First-principles data

compound & space group & case & theory & result \\
\hline
RbAsH$_2$ & No. 8 & using the CsAsH$_2$ cell parameters & DFT (PBEsol) & mean nearest-neighbor separation 1.954 Å; Rb-site bond length averaged over the 5 nearest neighbours 3.214 Å \\
Sr$_4$GeTeI$_2$ & No. 10 & [100] axis strained by +3%, remaining dimensions unchanged & r2SCAN meta-GGA & mean nearest-neighbor separation 3.247 Å; shortest I–X distance (X in the first shell) 3.534 Å; maximum first-shell I–neighbour separation r$_{max}$ 3.887 Å \\
ordered In$_{0.75}$Ga$_{0.25}$As & No. 121 & using the In$_3$GaSb$_4$ cell parameters & r2SCAN meta-GGA & mean nearest-neighbor separation 2.734 Å; As-site bond length averaged over the 4 nearest neighbours 2.794 Å \\
PbBr$_3$ & No. 12 & +2.25% shear deformation between [100] and [010] & r2SCAN+rVV10 & mean nearest-neighbor separation 2.861 Å; shortest Pb–X distance (X in the first shell) 2.979 Å; maximum first-shell Pb–neighbour separation r$_{max}$ 3.222 Å \\
GeC$_2$N$_4$ & No. 224 & using the SiC$_2$N$_4$ cell parameters & HSE06 hybrid DFT & mean nearest-neighbor separation 1.248 Å; Ge-site bond length averaged over the 4 nearest neighbours 1.701 Å \\
GaAl$_2$As$_3$ & No. 20 & using the GaAl$_2$P$_3$ cell parameters & r2SCAN meta-GGA & mean nearest-neighbor separation 2.366 Å; As-site bond length averaged over the 4 nearest neighbours 2.367 Å \\
CaLiYIn & No. 216 & using the CaLiScIn cell parameters & r2SCAN meta-GGA & mean nearest-neighbor separation 3.180 Å; Y-site bond length averaged over the 8 nearest neighbours 3.180 Å \\
Mn4CP & I422 & on the lattice of Mn4BC & r2SCAN meta-GGA & mean nearest-neighbor separation 2.103 Å; P-site bond length averaged over the 10 nearest neighbours 2.111 Å \\
CuSc$_4$AlTe$_8$ & No. 111 & using the CuIn$_4$AlTe$_8$ cell parameters & HSE06 hybrid DFT & mean nearest-neighbor separation 2.660 Å; Sc-site bond length averaged over the 4 nearest neighbours 2.786 Å \\
Sn$_3$As$_2$SeS$_5$ & No. 1 & +1% biaxial strain in (010), no Poisson relaxation & DFT (PBEsol) & mean nearest-neighbor separation 2.461 Å; shortest As–X distance (X in the first shell) 2.277 Å; maximum first-shell As–neighbour separation r$_{max}$ 2.461 Å \\
Ge$_2$BiGaSe$_5$ & No. 8 & using the Ge$_2$BiSbSe$_5$ cell parameters & DFT (PBEsol) & mean nearest-neighbor separation 2.550 Å; Ga-site bond length averaged over the 6 nearest neighbours 2.750 Å \\
CsRbLi2Se2 & P4mm & on the lattice of CsKLi2Se2 & DFT (PBEsol) & mean nearest-neighbor separation 2.906 Å; Rb-site bond length averaged over the 9 nearest neighbours 3.467 Å \\